{"compound": "cubic PbHfO3", "lab value": "PbHfO3 (orthorhombic perovskite, Pbam): bulk modulus 142 GPa", "method": "r²SCAN", "bulk modulus K [GPa]": 179}
{"compound": "rhodium tin telluride RhSnTe", "space_group": "P2_1/c", "method": "r2SCAN+rVV10", "bulk modulus K [GPa]": 107}
{"compound": "Li2SiSe3", "space_group": "Cc", "method": "r2SCAN+rVV10", "bulk modulus K [GPa]": 33}
{"compound": "manganese cobalt silicide MnCo3Si4", "space_group": "R3", "method": "r²SCAN", "bulk modulus K [GPa]": 229}
{"compound": "HoScOs intermetallic", "space_group": "Pnma", "method": "r²SCAN", "bulk modulus K [GPa]": 108}
{"compound": "Au4SnO4", "space_group": "P42/n", "method": "r²SCAN", "bulk modulus K [GPa]": 72}
{"compound": "cerium scandium oxide Ce6ScO12", "space_group": "R-3", "method": "r²SCAN", "bulk modulus K [GPa]": 155}
{"compound": "ruthenium silicide Ru2Si", "space_group": "Pnma", "method": "LDA", "bulk modulus K [GPa]": 300}